First-principles data

compound, space group, method, direct optical absorption onset E_onset at 1 μm⁻¹ [eV], calculated energy difference ΔE (absorption onset minus band gap) [eV], direct optical absorption onset E_onset at 10 μm⁻¹ [eV], 589 nm absorption coefficient due to k-conserving transitions [per μm], ideal solar cell efficiency for a 0.5 μm thick absorber with direct absorption only [%]
C₄H₅O₂N₃, "P2₁, monoclinic", r2SCAN+rVV10 shifted to the HSE06 gap, 4.74, 0.00, 5.13, 0.00, 0.0